Simulation summary

HSE06 hybrid DFT predicts that the (010) surface of Cs2BaCd2Se4 (No. 12) (thickness t = 8.9 Å) has a mean NN distance of 2.840 angstrom, a distance between the top and bottom atomic planes of the slab of 6.946 angstrom and a minimum interatomic distance of 2.458 angstrom.
r2SCAN meta-GGA predicts that the (110) surface of RhCu4Zn5 (No. 123) (thickness t = 6.3 Å) has a mean NN distance of 2.513 angstrom, a distance between the top and bottom atomic planes of the slab of 4.399 angstrom and a minimum interatomic distance of 2.475 angstrom.
GGA-PBEsol predicts that the (010) surface of AgIn2Te3I (No. 8) (thickness t = 11.1 Å) has a mean NN distance of 2.729 angstrom, a distance between the top and bottom atomic planes of the slab of 9.808 angstrom and a minimum interatomic distance of 2.587 angstrom.
HSE06 hybrid DFT gives the (001) surface of scheelite-type BaMoO4 (I41/a) (9.5 Å film) a mean NN distance of 1.920 angstrom, a distance between the top and bottom atomic planes of the slab of 8.198 angstrom and a minimum interatomic distance of 1.740 angstrom.
r2SCAN meta-GGA gives the (110) surface of Y5Bi4Se (No. 87) (thickness t = 20.6 Å) a mean NN distance of 3.023 angstrom, a distance between the top and bottom atomic planes of the slab of 19.78 angstrom and a minimum interatomic distance of 2.834 angstrom.
r2SCAN meta-GGA predicts that the (001) surface of pyrite-type PtN2 (thickness t = 7.2 Å) has a mean NN distance of 1.509 angstrom, a distance between the top and bottom atomic planes of the slab of 6.478 angstrom and a minimum interatomic distance of 1.252 angstrom.
r2SCAN meta-GGA predicts that the (11-20) surface of Hf2Ti2C3N (No. 166) (thickness t = 4.7 Å) has a mean NN distance of 2.140 angstrom, a distance between the top and bottom atomic planes of the slab of 3.242 angstrom and a minimum interatomic distance of 2.036 angstrom.
r2SCAN meta-GGA predicts that the (110) surface of Hf3Ru2Pd (No. 123) (thickness t = 9.0 Å) has a mean NN distance of 2.710 angstrom, a distance between the top and bottom atomic planes of the slab of 6.942 angstrom and a minimum interatomic distance of 2.602 angstrom.
r2SCAN meta-GGA gives the (100) surface of CuGe2P3 (Imm2) (7.6 Å film) a mean NN distance of 2.278 angstrom, a distance between the top and bottom atomic planes of the slab of 6.405 angstrom and a minimum interatomic distance of 2.217 angstrom.
r2SCAN meta-GGA gives the (110) surface of Zr2Al3 (No. 83) (thickness t = 9.4 Å) a mean NN distance of 2.831 angstrom, a distance between the top and bottom atomic planes of the slab of 8.398 angstrom and a minimum interatomic distance of 2.723 angstrom.
GGA-PBEsol gives the (110) surface of V2MoRu3 (P4/mmm) (8.2 Å film) a mean NN distance of 2.474 angstrom, a distance between the top and bottom atomic planes of the slab of 6.454 angstrom and a minimum interatomic distance of 2.342 angstrom.
r2SCAN meta-GGA predicts that the (0001) surface of Fe3Co4Ge2 (P-3m1) (7.4 Å film) has a mean NN distance of 2.358 angstrom, a distance between the top and bottom atomic planes of the slab of 6.242 angstrom and a minimum interatomic distance of 2.341 angstrom.
r2SCAN meta-GGA gives the (100) surface of ScMo5 (No. 12) (thickness t = 9.6 Å) a mean NN distance of 2.572 angstrom, a distance between the top and bottom atomic planes of the slab of 8.042 angstrom and a minimum interatomic distance of 2.276 angstrom.
r2SCAN meta-GGA predicts that the (10-10) surface of Ti3Cu4Si2 (No. 189) (thickness t = 20.9 Å) has a mean NN distance of 2.399 angstrom, a distance between the top and bottom atomic planes of the slab of 19.67 angstrom and a minimum interatomic distance of 2.302 angstrom.
r2SCAN meta-GGA gives the (100) surface of Sc3Se2S (Immm) (7.5 Å film) a mean NN distance of 2.575 angstrom, a distance between the top and bottom atomic planes of the slab of 5.946 angstrom and a minimum interatomic distance of 2.442 angstrom.
GGA-PBEsol gives a (001) film of NbV2Ga2 (about 10 Å thick ({110} on the underlying tetragonal axes), with Ti for the outermost V) a mean NN distance of 2.612 angstrom, a thickness between the outermost atoms of 8.469 angstrom and a distance from a substituent to the closest unsubstituted atom of the slab of 2.595 angstrom.
r2SCAN meta-GGA predicts that the (110) surface of Pd5Ni (No. 123) (thickness t = 5.8 Å) has a mean NN distance of 2.629 angstrom, a distance between the top and bottom atomic planes of the slab of 3.906 angstrom and a minimum interatomic distance of 2.498 angstrom.
GGA-PBEsol predicts that the (11-20) surface of CdBiSb (P3m1) (12.8 Å film) has a mean NN distance of 2.948 angstrom, a distance between the top and bottom atomic planes of the slab of 10.88 angstrom and a minimum interatomic distance of 2.877 angstrom.
r2SCAN meta-GGA predicts that the (101) surface of MgSc5Ni4 (No. 123) (thickness t = 12.4 Å) has a mean NN distance of 2.670 angstrom, a distance between the top and bottom atomic planes of the slab of 11.69 angstrom and a minimum interatomic distance of 2.512 angstrom.
r2SCAN meta-GGA gives the (110) surface of Zr3AuC (Cmcm) (9.7 Å film) a mean NN distance of 2.345 angstrom, a distance between the top and bottom atomic planes of the slab of 8.613 angstrom and a minimum interatomic distance of 2.082 angstrom.
r2SCAN meta-GGA predicts that the (110) surface of Pt2Au (No. 139) (thickness t = 9.9 Å) has a mean NN distance of 2.768 angstrom, a distance between the top and bottom atomic planes of the slab of 8.184 angstrom and a minimum interatomic distance of 2.726 angstrom.
r2SCAN meta-GGA gives the (100) surface of La2Ni2In (No. 127) (thickness t = 7.5 Å) a mean NN distance of 2.591 angstrom, a distance between the top and bottom atomic planes of the slab of 6.587 angstrom and a minimum interatomic distance of 2.443 angstrom.
HSE06 hybrid DFT gives the (010) surface of Y2Zr2O7 (No. 12) (thickness t = 14.1 Å) a mean NN distance of 2.013 angstrom, a distance between the top and bottom atomic planes of the slab of 12.98 angstrom and a minimum interatomic distance of 1.926 angstrom.
r2SCAN meta-GGA predicts that the (100) surface of Mg3Ag3Zn2 (Immm) (8.3 Å film) has a mean NN distance of 2.682 angstrom, a distance between the top and bottom atomic planes of the slab of 6.976 angstrom and a minimum interatomic distance of 2.580 angstrom.